## amorphous InGaO_x (In/Ga = 1/1), O atom (neighbours Ga at 1.89 Å (which has 5 O), Ga at 1.92 Å (4 O), In at 2.26 Å (6 O), In at 2.26 Å (5 O)), no defects, quench #4
r2SCAN meta-GGA results
remark: not checked against measurements; a learned potential made the glass
initial-state O 1s core-level binding energy shift relative to the O average in the defect-free film: 0.80 eV